Calculated properties

At the r2SCAN+rVV10 level, silver bismuth bromide (Ag<sub>5</sub>Bi<sub>2</sub>Br<sub>12</sub>) (P-1) shows a plasma frequency of 1.01 eV, an rms band velocity at the Fermi level of 2.14 ×10⁵ m/s, a ρ<sub>0</sub> × λ of 115 ×10⁻¹⁶ Ω m², a smallest principal plasma frequency of 0.10 eV, a maximum plasma energy ħω_p of 1.51 eV and a ρλ along the most favorable axis of 59.2 ×10⁻¹⁶ Ω m².
At the r2SCAN meta-GGA level, intermetallic Co<sub>6</sub>IrPt (P-6m2) shows a plasma frequency of 5.40 eV, an rms band velocity at the Fermi level of 4.07 ×10⁵ m/s, a ρ<sub>0</sub> × λ of 8.72 ×10⁻¹⁶ Ω m², a smallest principal plasma frequency of 4.99 eV, a maximum plasma energy ħω_p of 6.15 eV and a ρλ along the most favorable axis of 5.84 ×10⁻¹⁶ Ω m².
At the r2SCAN meta-GGA level, V5Ru6Si (P2/m) shows a plasma frequency of 2.02 eV, an rms band velocity at the Fermi level of 1.80 ×10⁵ m/s, a ρ<sub>0</sub> × λ of 24.3 ×10⁻¹⁶ Ω m², a smallest principal plasma frequency of 1.70 eV, a maximum plasma energy ħω_p of 2.26 eV and a ρλ along the most favorable axis of 21.1 ×10⁻¹⁶ Ω m².
At the r2SCAN meta-GGA level, SrCa2Ag9 (R-3m) shows a plasma frequency of 4.32 eV, an rms band velocity at the Fermi level of 6.62 ×10⁵ m/s, a ρ<sub>0</sub> × λ of 19.1 ×10⁻¹⁶ Ω m², a smallest principal plasma frequency of 4.13 eV, a maximum plasma energy ħω_p of 4.67 eV and a ρλ along the most favorable axis of 17.6 ×10⁻¹⁶ Ω m².
According to r2SCAN meta-GGA, yttrium cobalt ruthenium boride (Y<sub>2</sub>Co<sub>3</sub>Ru<sub>3</sub>B<sub>4</sub>) (P2/m) has a plasma frequency of 3.14 eV, an rms band velocity at the Fermi level of 3.18 ×10⁵ m/s, a ρ<sub>0</sub> × λ of 17.6 ×10⁻¹⁶ Ω m², a smallest principal plasma frequency of 2.58 eV, a maximum plasma energy ħω_p of 3.89 eV and a ρλ along the most favorable axis of 12.3 ×10⁻¹⁶ Ω m².
According to r2SCAN meta-GGA, lanthanum hafnium oxide (La<sub>6</sub>HfO<sub>12</sub>) (R-3) has a plasma frequency of 0.61 eV, an rms band velocity at the Fermi level of 0.78 ×10⁵ m/s, a ρ<sub>0</sub> × λ of 112 ×10⁻¹⁶ Ω m², a smallest principal plasma frequency of 0.54 eV, a maximum plasma energy ħω_p of 0.73 eV and a ρλ along the most favorable axis of 83.3 ×10⁻¹⁶ Ω m².
At the r2SCAN+rVV10 level, La<sub>4</sub>BiPTe<sub>2</sub> (P2/m) shows a plasma frequency of 3.05 eV, an rms band velocity at the Fermi level of 5.01 ×10⁵ m/s, a ρ<sub>0</sub> × λ of 27.9 ×10⁻¹⁶ Ω m², a smallest principal plasma frequency of 2.82 eV, a maximum plasma energy ħω_p of 3.17 eV and a ρλ along the most favorable axis of 26.2 ×10⁻¹⁶ Ω m².
At the r2SCAN meta-GGA level, intermetallic WIr<sub>2</sub>Zn (P4/mmm) shows a plasma frequency of 6.87 eV, an rms band velocity at the Fermi level of 7.80 ×10⁵ m/s, a ρ<sub>0</sub> × λ of 8.53 ×10⁻¹⁶ Ω m², a smallest principal plasma frequency of 6.33 eV, a maximum plasma energy ħω_p of 7.12 eV and a ρλ along the most favorable axis of 7.85 ×10⁻¹⁶ Ω m².
According to r2SCAN meta-GGA, NaCdGe (Imm2) has a plasma frequency of 3.23 eV, an rms band velocity at the Fermi level of 5.73 ×10⁵ m/s, a ρ<sub>0</sub> × λ of 28.8 ×10⁻¹⁶ Ω m², a smallest principal plasma frequency of 2.93 eV, a maximum plasma energy ħω_p of 3.58 eV and a ρλ along the most favorable axis of 21.4 ×10⁻¹⁶ Ω m².
At the r2SCAN meta-GGA level, La2RhGe3 (Pmm2) shows a plasma frequency of 2.55 eV, an rms band velocity at the Fermi level of 3.83 ×10⁵ m/s, a ρ<sub>0</sub> × λ of 30.5 ×10⁻¹⁶ Ω m², a smallest principal plasma frequency of 1.95 eV, a maximum plasma energy ħω_p of 2.89 eV and a ρλ along the most favorable axis of 24.5 ×10⁻¹⁶ Ω m².
According to r2SCAN meta-GGA, intermetallic WGa<sub>12</sub>Al<sub>6</sub> (R-3) has a plasma frequency of 4.76 eV, an rms band velocity at the Fermi level of 6.95 ×10⁵ m/s, a ρ<sub>0</sub> × λ of 16.0 ×10⁻¹⁶ Ω m², a smallest principal plasma frequency of 4.61 eV, a maximum plasma energy ħω_p of 4.83 eV and a ρλ along the most favorable axis of 15.5 ×10⁻¹⁶ Ω m².
At the r2SCAN meta-GGA level, intermetallic MgZrRh (Pnma) shows a plasma frequency of 3.40 eV, an rms band velocity at the Fermi level of 3.55 ×10⁵ m/s, a ρ<sub>0</sub> × λ of 16.0 ×10⁻¹⁶ Ω m², a smallest principal plasma frequency of 2.72 eV, a maximum plasma energy ħω_p of 3.96 eV and a ρλ along the most favorable axis of 12.4 ×10⁻¹⁶ Ω m².